Computed values

## Mn2Fe2Co(10-11) slab [R-3m], t_film = 8.4 Å
PBEsol results
remark: doubtful
magnetization M: 0.83 μB per atom

## Fe4Co [Fmmm]
LDA results
magnetization M: 2.39 μB per atom

## Hf6Fe5Ni [Immm], (001) surface, 6.6 Å film
PBEsol results
remark: doubtful
magnetization M: 0.18 μB per atom

## Mn2Rh6B(111) slab [Fm-3m], t_film = 4.5 Å
r2SCAN+rVV10 results
magnetization M: 1.14 μB per atom

## RuIr8, thin (110)-oriented layer, thickness ≈ 12 Å, indexed as {100} in the underlying cubic cell, Co substituted for the outermost Ir
PBEsol results
remark: doubtful
magnetization M: 0.58 μB per atom

## NdPdGe2 [Cmcm]
PBEsol results
magnetization M: 0.85 μB per atom

## MnFe8 [I4/mmm], (110) surface, 11.8 Å film
PBEsol results
magnetization M: 2.03 μB per atom

## Mn3Ga [P6_3/mmc]
PBEsol results
remark: not the ground state; doubtful: the cells may be in different spin or electronic states, so their differences needn't come from the stated change
magnetization M: 0.76 μB per atom
observed: Mn3Ga (tetragonal D0_22, I4/mmm): saturation moment per atom = 0.25 μB (approximate value)